## CsNaSe (P4/nmm, No. 129)
G0W0 with the Bethe-Salpeter equation (from r2SCAN) results
remark: estimated for the indirect exciton, with the direct one at 3.85 eV
calculated G0W0+BSE optical gap: 3.74 eV

## Bi2O2Se (I4/mmm, No. 139)
G0W0 with spin-orbit coupling results
calculated VBM–CBM gap: 0.98 eV

## Li2HgO2 (Fddd, No. 70)
HSE06 results
calculated VBM–CBM gap: 3.84 eV

## NaCa5Fe4O10 (C2, No. 5)
r2SCAN+U results
maximum atomic magnetic moment μ_max: 3.99 μB
saturation magnetization: 0.00 T
ferromagnetic stabilization energy relative to the lowest competing magnetic order: -1 meV per magnetic atom

## BeVO2 (P3m1, No. 156)
r2SCAN+U results
cell volume per atom: 8.7 A^3/atom

## RbNi4O8 (P21/m, No. 11)
r2SCAN+rVV10 results
remark: the magnetic order is undecided
net magnetization: 0.08 μB per atom

## TaB4 (Cmcm, No. 63)
r²SCAN results
calculated VBM–CBM gap: 0.00 eV

## Th2Ge (I4/mcm, No. 140)
r²SCAN results
cell volume per atom: 28.0 A^3/atom